First-principles data

## ZnSnBr6 (space group R-3)
hybrid DFT (HSE06) results
remark: doubtful: it includes the strain energy of another functional's geometry
ΔH_f: -0.7 eV atom⁻¹

## Cu2HgSiSeTe3 (space group Cm), Cm order with 50% unlike pairs
hybrid DFT (HSE06) results
average DOS within approximately ±0.4 eV of the Fermi level: 0.157 states/eV per atom

## FeIr4 (space group C2/m)
hybrid DFT (HSE06) results
magnetic moment: 0.0 μB/atom

## ordered CrSb0.25P1.75 (space group P1), at 20 GPa
PBEsol+DMFT results
largest long-lived d-shell local moment in the paramagnetic state: 0.119 μB
maximum equal-time d-shell moment: 1.827 μB
quasiparticle mass enhancement: 1.145